Simulation summary

Formula & Symmetry & System & Theory & Density of states within about 0.4 eV of the Fermi level [states/eV per atom] \\
\hline
zirconium silicide ZrSi2 & No. 70 & Ge substitutional on Si, 1 in 24 & DFT (PBEsol) & 0.352 \\
Li-Pd compound LiPd & No. 187 & neutral Pd vacancy defect, 36-atom cell & rSCAN & 0.299 \\